Computed values

| Compound | Symmetry | Method | Result |
|---|---|---|---|
| tetragonal HfCrAl₅ | P4/mmm | r2SCAN meta-GGA | real part of the dielectric function at 633 nm 3.2; imaginary dielectric function ε_2(633 nm) 18 |
| rhombohedral BaIr₂Zn | R3̄m | r2SCAN meta-GGA | volume-normalized absorption cross section of a small nanosphere in water (400–700 nm) 19 μm²/μm³; volume-normalized absorption cross section of a small nanosphere in water (700–1350 nm) 4.9 μm²/μm³ |
| orthorhombic Rb₂VBr₆ | Immm | r2SCAN+U+rVV10 | total magnetic moment per atom 0.11 Bohr magnetons per atom |
| orthorhombic BaAg₅Sn₇ | Imm2 | r2SCAN meta-GGA | mean Bader atomic volume of barium 27.1 Å3; mean Bader atomic volume of silver 20.8 Å3; mean Bader atomic volume of tin 26.4 Å3 |
| MgVRuIr | F-43m | r2SCAN meta-GGA | average Bader charge of Mg 1.60 e; average Bader charge of V 1.26 e; average Bader charge of Ru -1.00 e; average Bader charge of Ir -1.86 e |
| rhombohedral LaAgAl₂ | R3̄m | r2SCAN meta-GGA | bare Drude plasma energy 3.60 eV; smallest eigenvalue of the unscreened plasma frequency tensor 3.08 eV; lowest plasmon energy 12.39 eV; −ε′/ε″ (633 nm) 0.16; percentage of solar radiation absorbed by an opaque slab 38 %; daylight transmittance of a 10 nm film 20 % |
| orthorhombic Cs₃ScAs₂ | Ibam | r2SCAN+rVV10 | electric field gradient V_zz at Sc -2.82 ×10²¹ V/m²; Sc-site field-gradient asymmetry parameter 0.36; size of the Sc NMR quadrupolar coupling C_Q 15.0 MHz; max. NQR freq. (Sc) 3.17 MHz; electric field gradient V_zz at As 4.67 ×10²¹ V/m²; As-site field-gradient asymmetry parameter 0.29 |
| tetragonal BaAu₄In₂ | I4/mmm | r2SCAN meta-GGA | CIE L* 86; CIELAB a* 0.00; CIELAB yellow-blue coordinate b* 4; chroma in the CIE L*a*b* colour space 4 |
| trigonal Rb₃NaCr₂O₈ | P3̄m1 | r2SCAN+SOC | valence-band spin-splitting energy 0.00 meV; α (VB spin splitting) 0.00 eV Å; spin splitting Δ_CB 0.00 meV; spin-splitting parameter α of the conduction band 0.00 eV Å |
| Ba5PuN4H2 | Amm2 | r2SCAN meta-GGA | total magnetic moment per atom 0.33 Bohr magnetons per atom |
| trigonal BaPuTiO₆ | P3̄1c | r2SCAN+U | total magnetic moment per atom 0.22 Bohr magnetons per atom |
| monoclinic NiIrTe₄ | P2/m | r2SCAN+rVV10 | computed band gap E_g 0.00 eV |